Calculated properties

DFT (r2SCAN) predicts that Ba3Pd8Au [R3m] has an Au-site V$_{zz}$ of -5.32 ×10²¹ V/m², a (V$_{xx}$ − V$_{yy}$)/V$_{zz}$ at the Au site of 0.00, a magnitude of the Au quadrupole coupling constant of 70.3 MHz and a highest zero-field quadrupole resonance frequency of the Au nuclei of 35.2 MHz. DFT (r2SCAN) predicts that ZrRhIrGa [I-4m2] has an Ir-site V$_{zz}$ of 9.19 ×10²¹ V/m², a (V$_{xx}$ − V$_{yy}$)/V$_{zz}$ at the Ir site of 0.00, a magnitude of the Ir quadrupole coupling constant of 181 MHz and a highest zero-field quadrupole resonance frequency of the Ir nuclei of 90.7 MHz. r²SCAN+rVV10 predicts that CsAgOsBr6 [P312] has a Cs-site V$_{zz}$ of -5.22 ×10²¹ V/m², a magnitude of the Cs quadrupole coupling constant of 0.433 MHz, a highest zero-field quadrupole resonance frequency of the Cs nuclei of 0.093 MHz and an Ag-site V$_{zz}$ of 1.43 ×10²¹ V/m². DFT (r2SCAN) predicts that CaIr2Ga5 [Immm] has an Ir-site V$_{zz}$ of 17.5 ×10²¹ V/m² and a (V$_{xx}$ − V$_{yy}$)/V$_{zz}$ at the Ir site of 0.82. DFT (r2SCAN) gives Th$_2$AuSi$_3$ [#187] a Th-site V$_{zz}$ of -5.08 ×10²¹ V/m², a (V$_{xx}$ − V$_{yy}$)/V$_{zz}$ at the Th site of 0.00, a magnitude of the Th quadrupole coupling constant of 382 MHz, a highest zero-field quadrupole resonance frequency of the Th nuclei of 115 MHz, an Au-site V$_{zz}$ of 29.4 ×10²¹ V/m² and a (V$_{xx}$ − V$_{yy}$)/V$_{zz}$ at the Au site of 0.00. DFT (r2SCAN) gives La4PdSn [P21/m] a Pd-site V$_{zz}$ of -11.8 ×10²¹ V/m², a (V$_{xx}$ − V$_{yy}$)/V$_{zz}$ at the Pd site of 0.92, a magnitude of the Pd quadrupole coupling constant of 188 MHz, a highest zero-field quadrupole resonance frequency of the Pd nuclei of 50.3 MHz, a Sn-site V$_{zz}$ of 3.74 ×10²¹ V/m² and a (V$_{xx}$ − V$_{yy}$)/V$_{zz}$ at the Sn site of 0.47. DFT (r2SCAN) gives La$_2$CoAuN [#123] a N-site V$_{zz}$ of 0.17 ×10²¹ V/m² and a (V$_{xx}$ − V$_{yy}$)/V$_{zz}$ at the N site of 0.18. DFT (r2SCAN) gives La$_2$Co$_3$IrP$_4$ [#115] an Ir-site V$_{zz}$ of -3.73 ×10²¹ V/m² and a (V$_{xx}$ − V$_{yy}$)/V$_{zz}$ at the Ir site of 0.00.